Computed values

In<sub>2</sub>AlLaO<sub>6</sub> in R-3 by HSE (remark: without LO-TO splitting) => highest zone-center phonon frequency 614 cm⁻¹
NbCo3Al2 in P4/mmm by SevenNet-0 (machine-learned potential) (remark: without LO-TO splitting) => highest zone-center phonon frequency 346 cm⁻¹
Al<sub>2</sub>Ga<sub>2</sub>InN<sub>5</sub> in R3m by SevenNet-l3i5 (machine-learned potential) (remark: without LO-TO splitting) => highest zone-center phonon frequency 754 cm⁻¹
PtPd<sub>2</sub>V in P4/mmm by r²SCAN (remark: without LO-TO splitting) => highest zone-center phonon frequency 214 cm⁻¹